{"formula": "wurtzite-phase Al0.67Sc0.33N(0001) layer between two aluminum (111) contacts held at the same potential", "case": "8 cation planes thick, ordered alloy with zigzag chains of the rarer cation, fcc Al strained to fit the film, abrupt single-domain model, polarized from bottom to top, with one N vacancy in the layer of cation plane 3 from the bottom, one per 55 Å², neutral cell, planes counted from the interface that the polarization points away from", "xc": "r2SCAN+rVV10", "remark": "not checked against measurements; an electrode reconstructed", "change in band position relative to the Fermi level in cation plane 1 on introducing the defect [eV]": -0.18, "change in band position relative to the Fermi level in cation plane 2 on introducing the defect [eV]": -0.27, "change in band position relative to the Fermi level in cation plane 3 on introducing the defect [eV]": -0.67, "change in band position relative to the Fermi level in cation plane 4 on introducing the defect [eV]": -0.41, "change in band position relative to the Fermi level in cation plane 5 on introducing the defect [eV]": -0.33, "change in band position relative to the Fermi level in cation plane 6 on introducing the defect [eV]": -0.23}
{"formula": "a shorted capacitor of wurtzite Al0.67Sc0.33N (0001) between Pt(111) electrodes", "case": "8 cation planes thick, ordered alloy with zigzag chains of the rarer cation, fcc Pt strained to fit the film, abrupt single-domain model, polarized from bottom to top, with one added N atom in the layer of cation plane 2 from the bottom, one per 55 Å², neutral cell, planes counted from the interface that the polarization points away from", "xc": "r2SCAN+rVV10", "remark": "not checked against measurements", "change in band position relative to the Fermi level in cation plane 1 on introducing the defect [eV]": 0.14, "change in band position relative to the Fermi level in cation plane 2 on introducing the defect [eV]": 0.04, "change in band position relative to the Fermi level in cation plane 3 on introducing the defect [eV]": 0.20, "change in band position relative to the Fermi level in cation plane 4 on introducing the defect [eV]": 0.20, "change in band position relative to the Fermi level in cation plane 5 on introducing the defect [eV]": 0.15, "change in band position relative to the Fermi level in cation plane 6 on introducing the defect [eV]": 0.08}
{"formula": "wurtzite-phase Al0.67Sc0.33N(0001) layer between two molybdenum (110) contacts held at the same potential", "case": "8 cation planes thick, ordered alloy with zigzag chains of the rarer cation, bcc Mo strained to fit the film, abrupt single-domain model, polarized from bottom to top, with one N vacancy in the layer of cation plane 2 from the bottom, one per 83 Å², neutral cell, planes counted from the interface that the polarization points away from", "xc": "r2SCAN+rVV10", "remark": "not checked against measurements", "change in band position relative to the Fermi level in cation plane 1 on introducing the defect [eV]": -0.09, "change in band position relative to the Fermi level in cation plane 2 on introducing the defect [eV]": -0.24, "change in band position relative to the Fermi level in cation plane 3 on introducing the defect [eV]": -0.08, "change in band position relative to the Fermi level in cation plane 4 on introducing the defect [eV]": -0.05, "change in band position relative to the Fermi level in cation plane 5 on introducing the defect [eV]": -0.04, "change in band position relative to the Fermi level in cation plane 6 on introducing the defect [eV]": -0.03}